{"compound": "the gas-phase dissociation Co(OH)2⁻ → Co(OH)⁻ + OH", "method": "ωB97M-V//ωB97X-D3(BJ)", "remark": "not checked against measurements", "dissociation energy at 0 K [eV]": 4.45}
{"compound": "gas-phase reaction CClBrI⁻ → CClI⁻ + Br", "method": "ωB97M-V//ωB97X-D3(BJ)", "remark": "not checked against measurements", "dissociation energy at 0 K [eV]": 2.62}
{"compound": "removal of one neutral bromine atom from RuBr4⁺ in vacuum to leave RuBr3⁺", "method": "ωB97M-V//ωB97X-D3(BJ)", "remark": "not checked against measurements; a ground state's spin is unsure", "dissociation energy at 0 K [eV]": 1.90}
{"compound": "removal of one neutral fluorine atom from GaFBr2⁺ in vacuum to leave GaBr2⁺", "method": "ωB97M-V//ωB97X-D3(BJ)", "remark": "not checked against measurements", "dissociation energy at 0 K [eV]": 2.05}
{"compound": "CO neutral loss (FeCl(CO)4⁻ → FeCl(CO)3⁻, gas phase)", "method": "ωB97M-V//ωB97X-D3(BJ)", "remark": "not checked against measurements; the double hybrid and the other functionals disagree", "dissociation energy at 0 K [eV]": 0.63}
{"compound": "the gas-phase dissociation AcOtBu⁻ (in loosely held pieces) → (CH3)3COC(O)CH2⁻ + H", "system": "parent molecule: tert-butyl acetate", "method": "ωB97M-V//ωB97X-D3(BJ)", "remark": "not checked against measurements; the ion is at best metastable", "dissociation energy at 0 K [eV]": 2.30}
{"compound": "Br⁺ elimination from InBr2I⁺ in vacuum to yield InBrI", "method": "ωB97M-V//ωB97X-D3(BJ)", "remark": "not checked against measurements", "dissociation energy at 0 K [eV]": 5.10}
{"compound": "gas-phase dissociation MoMe⁺ → Mo⁺ + CH3", "method": "ωB97M-V//ωB97X-D3(BJ)", "remark": "not checked against measurements", "dissociation energy at 0 K [eV]": 1.83}
{"compound": "the gas-phase dissociation MoO2Cl⁺ → MoOCl⁺ + O", "method": "ωB97M-V//ωB97X-D3(BJ)", "remark": "not checked against measurements; unsure, as CCSD(T) disagrees", "dissociation energy at 0 K [eV]": 4.87}
{"compound": "loss of neutral Ni from gas-phase Ni(OH)⁺ to give OH⁺", "method": "ωB97M-V//ωB97X-D3(BJ)", "remark": "not checked against measurements; the double hybrid and the other functionals disagree", "dissociation energy at 0 K [eV]": 8.06}
{"compound": "the gas-phase dissociation TaCl4(NHMe)⁻ → TaCl4⁻ + NHMe", "method": "ωB97M-V//ωB97X-D3(BJ)", "remark": "not checked against measurements; a ground state's spin is unsure", "dissociation energy at 0 K [eV]": 3.71}
{"compound": "the gas-phase dissociation GaMe2(OtBu)⁺ → GaMe2⁺ + OtBu", "method": "ωB97M-V//ωB97X-D3(BJ)", "remark": "not checked against measurements", "dissociation energy at 0 K [eV]": 1.50}
{"compound": "the gas-phase dissociation SnMe3(NEt2)⁺ → SnMe2(NEt2) + CH3⁺", "method": "ωB97M-V//ωB97X-D3(BJ)", "remark": "not checked against measurements", "dissociation energy at 0 K [eV]": 5.71}
{"compound": "gas-phase dissociation CF3Cl⁻ (much stretched) → CF3 + Cl⁻", "method": "ωB97M-V//ωB97X-D3(BJ)", "remark": "not checked against measurements", "dissociation energy at 0 K [eV]": 0.54}
{"compound": "the gas-phase dissociation TiCl3(NH2)⁻ → TiCl3 + NH2⁻", "method": "ωB97M-V//ωB97X-D3(BJ)", "remark": "not checked against measurements", "dissociation energy at 0 K [eV]": 4.98}
{"compound": "gas-phase dissociation Hf(NEt2)3⁺ (rearranged) → Hf(NEt2)2⁺ (rearranged) + NEt2", "method": "ωB97M-V//ωB97X-D3(BJ)", "remark": "not checked against measurements", "dissociation energy at 0 K [eV]": 4.48}